Computed values

* polar orthorhombic (Pca21) Hf0.25Zr0.75O2 with Ti on 6.25% of the cation sites, stress-free, one quasi-random Zr23Hf7Ti2O64 cell, lowest unconstrained path found for polarization reversal in 32 formula units: HSE06 on r²SCAN+rVV10 geometries (remark: the saddle is unconfirmed) calculated energy gap (at the transition state) 5.01 eV
* aluminum- and silicon-doped Pca2_1 ZrO₂ with the two dopants on 6.25% and 3.12% of the cation sites respectively and 1.56% of the O sites vacant for charge compensation, cell and ions relaxed to zero stress, single Zr₂₉Al₂SiO₆₃ SQS cell: HSE06 on r²SCAN+rVV10 geometries (remark: not checked against measurements; the polar phase is strongly distorted) calculated energy gap (counting any defect levels) 5.18 eV
* polar orthorhombic (Pca21) Hf0.5Zr0.5O2 with Sr on 3.12% of the cation sites and compensating vacancies on 1.56% of the O sites, (001) film at -2% biaxial strain, one quasi-random Zr16Hf15SrO63 cell, uniform polarization reversal with oxygen crossing the cation planes, through Pbcm: HSE06 on r²SCAN+rVV10 geometries calculated energy gap (at the transition state) 4.97 eV
* 8-formula-unit perovskite CaTiO₃ cell containing 1 Zn and 2 Nb in place of Ti atoms, most stable configuration found, fully relaxed cell, P1 symmetry: DD-PBE0 on r²SCAN+rVV10 geometries (remark: not checked against measurements) calculated energy gap 3.29 eV
* selenium-substituted ZnO in the layered hexagonal structure held planar, with 8.33% of anion sites occupied by Se, fully relaxed Zn₄₈O₄₄Se₄ supercell: PBEsol (remark: the same calculation in HSE06 missed its lab check) calculated energy gap (counting any defect levels) 0.79 eV
* Ca-doped layered hexagonal ZnO (8.33% of cation sites, layers held flat), in-plane cell vectors of the wurtzite phase's (0001) plane scaled by -2% biaxial strain, one special quasi-random Zn₄₄Ca₄O₄₈ cell: HSE06 on r²SCAN+rVV10 geometries (remark: this method missed its lab check) calculated energy gap (counting any defect levels) 2.75 eV
* bilayer of MoSiGeN4 (N-Ge-N-Mo-N-Si-N from the bottom) on WSi2N4 in AbBcBbA BcCaCcB stacking, stacking written from the bottom layer up, anion sites capitalized, lattice mismatch fully accommodated by strain: r²SCAN+rVV10 (remark: not checked against measurements) calculated energy gap 0.74 eV
* BaTiO₃ (perovskite, 8 f.u. cell, 2 Na in place of Ba, 2 Ta in place of Ti), single quasirandom supercell with Cm symmetry at zero stress: DD-PBE0 on r²SCAN+rVV10 geometries (remark: not checked against measurements) calculated energy gap 3.78 eV
* perovskite SrZrO₃ with 2 Y substituting for Sr and 1 Sr vacancy per 8 formula units, lowest-energy configuration found, zero stress, space group Pm: HSE06 on r²SCAN+rVV10 geometries (remark: not checked against measurements) calculated energy gap 5.46 eV
* (Sr, Hf)-codoped w-GaN with Sr on 8.33% and Hf on 8.33% of cation sites, stress-free, single Ga₄₀Sr₄Hf₄N₄₈ special quasirandom structure, collective polarization reversal through the hexagonal-BN-like intermediate: HSE06 on r²SCAN+rVV10 geometries calculated energy gap (at the transition state) 2.22 eV
* polar orthorhombic (Pca21) ZrO₂ with Mg on 6.25% of the cation sites and compensating vacancies on 3.12% of the O sites, Zr₃₀Mg₂O₆₂ SQS supercell, one configuration, matched to the polar phase's (001) plane at 0% biaxial strain, own lowest-energy orientation: HSE06 on r²SCAN+rVV10 geometries (remark: not checked against measurements; the best-oriented polar phase is strongly distorted) calculated energy gap (counting any defect levels) 5.39 eV
* t-ZrO₂ (space group P42/nmc) co-doped with 6.25% La and 6.25% Sc on cation sites plus 3.12% compensating V_O per O site, cell and ions relaxed to zero stress, single Zr₂₈La₂Sc₂O₆₂ SQS cell: HSE06 on r²SCAN+rVV10 geometries (remark: not checked against measurements; the tetragonal cell is distorted, and is tetragonal only on average) calculated energy gap (counting any defect levels) 5.48 eV
* polar orthorhombic (Pca21) ZrO₂ with La on 6.25% of the cation sites and F on 3.12% of the anion sites, stress-free, one SQS (Zr₃₀La₂O₆₂F₂), homogeneous switching, polar layers become spacers and spacers become polar: HSE06 on r²SCAN+rVV10 geometries calculated energy gap (at the transition state) 5.71 eV
* titanium-doped HfO₂, antipolar orthorhombic phase (Pbca), dopant concentration 12.5% of cation sites, Hf₂₈Ti₄O₆₄ SQS supercell, one configuration, matched to the polar phase's (001) plane at +2% biaxial strain, own lowest-energy orientation: HSE06 on r²SCAN+rVV10 geometries (remark: not checked against measurements) calculated energy gap (counting any defect levels) 4.52 eV
* rutile TiO₂ with 1 Ti replaced by Y and 1 O by Cl in a supercell of 16 formula units, energetically most favorable arrangement found, stress-free monoclinic cell (Cm): r²SCAN+rVV10 (remark: not checked against measurements; the rutile cell can't hold a distortion that may lower it) calculated energy gap 2.39 eV
* antipolar o-phase (Pbca) of HfO₂ in which N replaces 3.12% of the host anions and charge-balancing vacancies take up 1.56% of the O sublattice, epitaxially matched to polar-phase (111) at 0% in-plane biaxial strain, oriented to minimize its own energy, Hf₃₂O₆₁N₂ cell: PBEsol (remark: not checked against measurements) calculated energy gap (counting any defect levels) 3.36 eV
* polar orthorhombic (Pca21) HfO2 with Sc on 12.5% of the cation sites and compensating vacancies on 3.12% of the O sites, (001) film at -2% biaxial strain, one quasi-random Hf28Sc4O62 cell, uniform polarization reversal with oxygen crossing the cation planes, through Pbcm: HSE06 on r²SCAN+rVV10 geometries (remark: includes an atom's hop to another site) calculated energy gap (at the transition state) 5.09 eV
* a parallel bilayer of CdI2-type ZnI2 in AbC AbC stacking, sites lettered from the bottom, anions in capitals: HSE06 on r²SCAN+rVV10 geometries (remark: not checked against measurements) calculated energy gap 2.91 eV
* antipolar orthorhombic (Pbca) HfO2 with Y on 12.5% of the cation sites and compensating vacancies on 3.12% of the O sites, clamped to the polar phase's (001) plane at -2% biaxial strain, in its own lowest orientation, one quasi-random Hf28Y4O62 cell: PBEsol (remark: not checked against measurements) calculated energy gap (counting any defect levels) 3.91 eV
* polar orthorhombic (Pca21) ZrO₂ with La on 3.12% of the cation sites and H on 1.56% of the anion sites, cell and ions relaxed to zero stress, single Zr₃₁LaO₆₃H SQS cell: HSE06 on r²SCAN+rVV10 geometries (remark: not checked against measurements) calculated energy gap (counting any defect levels) 5.42 eV
* polar Pca2₁ Hf₀.₅Zr₀.₅O₂ with anion-site N at 3.12% and charge-compensating O vacancies at 1.56% of the O sites, +2% biaxially strained (111) film, disorder represented by a single Hf₁₆Zr₁₆O₆₁N₂ SQS, concerted polarization flip along the tetragonal pathway: HSE06 on r²SCAN+rVV10 geometries calculated energy gap (at the transition state) 4.79 eV
* SrHfO₃ (perovskite, 8 f.u. cell, 1 Na in place of Sr, 1 F in place of O), lowest-energy configuration found, zero stress, space group Pm: DD-PBE0 on r²SCAN+rVV10 geometries (remark: not checked against measurements) calculated energy gap 6.46 eV
* polar orthorhombic (Pca21) HfO₂ with Mg on 6.25% of the cation sites and compensating vacancies on 3.12% of the O sites, (001) film, -2% epitaxial strain, one Hf₃₀Mg₂O₆₂ SQS supercell: HSE06 on r²SCAN+rVV10 geometries (remark: not checked against measurements) calculated energy gap (counting any defect levels) 5.51 eV
* (Ca, Sn)-codoped w-AlN with Ca on 4.17% and Sn on 4.17% of cation sites, no applied stress, one quasirandom Al₄₄Ca₂Sn₂N₄₈ supercell, lowest-energy route found for polarity inversion of 48 f.u., path unconstrained: HSE06 on r²SCAN+rVV10 geometries calculated energy gap (at the transition state) 4.08 eV
* tetragonal (P42/nmc) ZrO2 with Zn on 3.12% of the cation sites and Mo on 3.12% of the cation sites, stress-free, one quasi-random Zr30ZnMoO64 cell: HSE06 on r²SCAN+rVV10 geometries (remark: not checked against measurements) calculated energy gap (counting any defect levels) 3.60 eV
* bilayer of GaSe-type Ga2SSe (Se-Ga-Ga-S from the bottom) on GaSe in AbbA BccB stacking, stacking written from the bottom layer up, anion sites capitalized, lattice mismatch fully accommodated by strain: rev-vdW-DF2 with spin-orbit coupling (remark: not checked against measurements) calculated energy gap 1.46 eV
* monoclinic (P21/c) Hf0.5Zr0.5O2 with S on 1.56% of the anion sites, stress-free, one quasi-random Hf16Zr16O63S cell: r²SCAN+rVV10 (remark: not checked against measurements) calculated energy gap (counting any defect levels) 3.60 eV
* WS₂ 6-layer with stacking sequence AbA/BcB/CaC/BcB/CaC/BcB, stacking written from the bottom layer up, anion sites capitalized: HSE06 on r²SCAN+rVV10 geometries (remark: not checked against measurements) calculated energy gap 1.63 eV
* ZrO₂:(La,Nb) in the polar Pca2₁ phase, on 6.25% and 6.25% of cation sites respectively, biaxially strained (+2%) (001) film, single Zr₂₈La₂Nb₂O₆₄ SQS, coherent polarization reversal by exchange of the polar and nonpolar spacer layers: HSE06 on r²SCAN+rVV10 geometries calculated energy gap (at the transition state) 4.86 eV
* wurtzite-type Zn₀.₆₇Mg₀.₃₃O containing In at 4.17% of cation sites and charge-balancing cation vacancies at 2.08% of cation sites, cell and ions relaxed to zero stress, single Zn₂₉Mg₁₆In₂O₄₈ SQS cell: HSE06 on r²SCAN+rVV10 geometries (remark: this method missed its lab check) calculated energy gap (counting any defect levels) 2.86 eV
* HfO₂ in the tetragonal P42/nmc structure with Be replacing 3.12% of the cations, charge-balanced by vacancies on 1.56% of the O sites, Hf₃₁BeO₆₃ SQS supercell, one configuration, matched to the polar phase's (111) plane at -2% biaxial strain, own lowest-energy orientation: HSE06 on r²SCAN+rVV10 geometries (remark: not checked against measurements; the tetragonal cell is distorted, and is tetragonal only on average) calculated energy gap (counting any defect levels) 5.95 eV
* antiparallel CdCl₂/SnSe₂ heterobilayer with AbC BaC stacking (CdCl₂ on top), stacking written from the bottom layer up, anion sites capitalized, lattice mismatch fully accommodated by strain: HSE06 on r²SCAN+rVV10 geometries (remark: not checked against measurements) calculated energy gap 1.46 eV